Simulation summary

## disilicon dinitride oxide, primary knock-on silicon atom, sinoite structure, axes c < b < a, bonded to 3 N and 1 O, 200-atom cell at 0 K, kicked along [-1 -0.34 0.94], 36° from pointing at a bonded neighbour, on a line that passes 0.9 Å from the N atom 3.8 Å ahead, one trajectory after a recoil of 32.6 eV
HSE06 on r2SCAN geometries results
remark: not checked against measurements; run without spin, though a magnetic state lies lower
energy stored in the relaxed damage: 16.76 eV

## IGZO, primary knock-on oxygen atom, layered, Ga/Zn-ordered structure, axes b < a < c, bonded to 2 Ga and 2 Zn, 182-atom cell at 0 K, kicked along [-0.03 -1 -0.16], 44° from pointing at a bonded neighbour, on a line that passes 0.7 Å from the Ga atom 3.9 Å ahead, one trajectory after a recoil of 17.2 eV
RPBE on r2SCAN geometries results
remark: not checked against measurements
energy stored in the relaxed damage: 5.72 eV

## antimony telluride, primary knock-on tellurium atom, tetradymite structure, bonded to 3 Sb, 140-atom cell at 0 K, at r2SCAN+rVV10's lattice, kicked about 3° off [11-20], 42° from pointing at a bonded neighbour, on a line that passes 0.2 Å from the Te atom 4.3 Å ahead, one trajectory after a recoil of 8.29 eV
RPBE on r2SCAN geometries results
remark: not checked against measurements
energy stored in the relaxed damage: 2.14 eV

## InP in F-43m, recoiling P atom, bonded to 4 In, 144-atom cell at 0 K, kicked along [0.17 -1 0.01], 48° from pointing at a bonded neighbour, on a line that passes 1.7 Å from the In atom 4.6 Å ahead, one trajectory after a recoil of 15.7 eV
RPBE on r2SCAN geometries results
remark: not checked against measurements
energy stored in the relaxed damage: 4.53 eV